Computed values

a 5-atom Pd cluster on bare tetragonal W2N(001), of the β-Mo2N type, lowest flat-lying form | PBEsol (remark: the surface is metastable, as it has a lower form) | minimum Pd-Pd interatomic distance in the cluster 2.82 Å | minimum distance to surface N atoms 2.15 Å | qB(cluster) -2.11 e | μ_spin(cluster), Hirshfeld 0.0 μB | energy to detach the cluster from the support with its shape held frozen (positive if bound) 18.59 eV
HfO2 (polar orthorhombic Pca2₁) doped with Dy on 12.5% of the cation sublattice and charge-balanced by vacancies on 3.12% of O sites, fully relaxed, single Hf28Dy4O62 SQS | r²SCAN | average clamped static dielectric constant 22.3 | ε11^S (static, a = long axis) 19.4 | b-axis static k value at fixed strain 22.9 | εcc(0) at fixed strain, c being the polar axis 24.5
the gas-phase dissociative electron attachment e⁻ + CH2=C=O → CHCO⁻ + H, parent molecule: ketene | ωB97M-V//ωB97X-D3(BJ) (remark: not checked against measurements) | thermochemical onset at 0 K 2.29 eV
an N vacancy near the interface of SiO2 on the polar faces of GaN, 5.9 Å into the GaN from interface 2, the N face, (000-1), of GaN against SiO2, at a site bonded to 4 Ga | HSE06 (remark: one site in one model; a metastable level; not converged with the cell's size; an unsure charge correction; this method missed its lab check; includes rebonding) | trap energy ET − Ev in GaN band-edge reference, vertical transition +3 → +2 1.75 eV | reorganisation energy released in charge state +2 after vertical charge transition from +3 1.03 eV | trap energy ET − Ev in GaN band-edge reference, vertical transition +2 → +3 -0.33 eV | reorganisation energy released in charge state +3 after vertical charge transition from +2 1.05 eV | mass-weighted distortion ΔQ (+3/+2) 8.0 amu^½ Å
heavily doped GaAs (F-43m) with 3.12% substitution of As by Te ([Te] = 6.9×10²⁰ cm⁻³), periodic charge-neutral doping, pristine r2SCAN lattice constants | r²SCAN (remark: not checked against measurements) | (EF − E_CBM)_SOC − (EF − E_CBM)_noSOC for the rigid-band pristine host with the same number of electrons -0.001 eV
clean TiN(100), surface N atom (bonded to 5 Ti, and to Co of the adsorbate; 0.1 Å below the adsorbate-free surface's top heavy atom) beside intact adsorbed CoCp(CO)2, adsorbed at a surface density of 0.86 × 10¹⁴ per cm² | r²SCAN on r²SCAN+rVV10 geometries (remark: partly dissociated, with a bond stretched by over 18%) | atoms-in-molecules (AIM) charge on N in the ground state -1.70 e | Q_Bader of N (final state, incl. core-hole charge) -1.44 e
SiCl2CH3/Co(0001) | r²SCAN+rVV10//rev-vdW-DF2 (remark: the same calculation in rev-vdW-DF2 missed its lab check) | reaction energy of formation from gaseous CH4, SiH4, HCl and H2 -3.06 eV
ZnInGaO4 (space group R3m), scandium on the zinc site, ordered approximant, 1e20 defects/cc, each with charge +1, excl. free-carrier scattering, directional avg. | PBEsol (partly with r²SCAN force constants) + T-matrix and Boltzmann transport (remark: the same calculation in r2SCAN missed its lab check on dopants that give free carriers; the defect's scattering is probably a little low; the real, disordered material conducts heat much less well) | lattice thermal conductivity at 300 K with defect scattering from force-constant changes only 22.5 W/m-K
bare silicon (001) surface with a 2×1 reconstruction, band of the antisymmetric Si-H stretch of SiH2 bonded to Ge and Si (one mode per cell) at the reacting site after the step Si2H6(g) → Si2H5* + H* (at neighbouring atoms of two dimers in one row (bare Si and bare Ge)), lateral cell size 2.4 nm² | r²SCAN+rVV10 (remark: the product may have lower forms) | mean bond distance of the stretching bonds 1.486 Å | interatomic force constant along the bond axis, from the Cartesian Hessian 16.7 eV/Å²
CH3N(CH3)CH2CN(CH3)CH3* + O* -> CH3N(CH2)CH2CN(CH3)CH3* + OH* on Ni (111) | r²SCAN+rVV10//rev-vdW-DF2 (remark: the same calculation in rev-vdW-DF2 missed its lab check; close to its periodic image, so may depend on the cell's size) | transition-state energy relative to the separately adsorbed reactants 1.20 eV
amorphous HfO2 surface with an OH density of 6.7 nm⁻², reaction O-H* + GeH4 → O-GeH3* + H2, lateral cell area: 1.19 nm² | r²SCAN+rVV10 (remark: not checked against measurements; one patch of a glass that a learned potential made) | reaction energy from the separated reactants to the adsorbed products 0.13 eV | reaction energy including product desorption, relative to the separated reactants 0.21 eV | energy of desorption of the volatile product 0.09 eV
a-Si3N4 with an areal density of 4.3 per nm² for NH2 and 4.3 per nm² for NH, reaction Mo(CO)6 → Mo(CO)5* + CO at a full inhibitor layer of acetylacetone (enol) (bound by Hacac + NH2* → C5H7O2* + NH3; 3.4 per nm²), 1.16 nm² surface unit cell, gas-phase pressure of 10 Pa | transition-state theory on HSE06-D3(BJ)//r²SCAN+rVV10 (remark: not checked against measurements; from a constrained structure, not a true saddle; its edge-sharing tetrahedra may be unusually reactive; one patch of a glass that a learned potential made; the slab has a lower form; with estimated vibrations) | log k (base 10, k in s⁻¹) for the surface reaction from the adsorbed state at 250 °C -48.6
short-circuited metal-insulator-metal stack of W(110), monoclinic P21/c HfO2(001) and W(110), 8 cation planes thick, clamped to the polar phase's lattice, twofold axis a along the polar phase's long axis, bcc W strained to fit the film, abrupt single-domain model | LDA on r²SCAN+rVV10 geometries (remark: the same calculation in HSE06 missed its lab check) | electron barrier height averaged over both interfaces 0.99 eV | mean Schottky barrier for holes at the two interfaces 2.95 eV
SiO2 on 4H-SiC(0001) and (000-1), Si atom (bonded to 4 C at 1.80 to 1.87 Å; bonded to the added C; 3.5 Å into the 4H-SiC from the interface at the C face (000-1) of 4H-SiC) at interstitial C (charge +1; spin moment 1 μB; 5.3 Å into the 4H-SiC from the interface at the C face (000-1) of 4H-SiC) in a stack | HSE06 (remark: one small model of the interface) | q_Si (IAO, ground state) 1.08 e
pre-reactive complex for the protonolysis reaction IrCl3 + HI → IrCl2I + HCl in the gas phase, multiplicity = 3 | ωB97X-D3(BJ) | r_Ir–Cl (bond cleaved in the reaction) 2.25 Å | MBO of the Ir–Cl bond that breaks in the reaction 0.95 | r_H–I (bond cleaved in the reaction) 1.62 Å | MBO of the H–I bond that breaks in the reaction 0.95 | Ir-I bond distance (bond that forms during the reaction) 2.60 Å | Ir-I Mayer bond order (bond formed by the reaction) 0.60
indium gallium oxide (amorphous, 2 In per 1 Ga), O atom (bonded to 2 In and 2 Ga; 3.77 Å from the defect) at interstitial H (charge +1; as a hydroxyl; nearest metals Ga at 2.5 Å, Ga at 2.6 Å, Ga at 2.6 Å, In at 2.8 Å and In at 2.9 Å) | LAK on r²SCAN geometries (remark: such values missed their lab check; a learned potential made the glass) | C_Q(¹⁷O) -1.69 MHz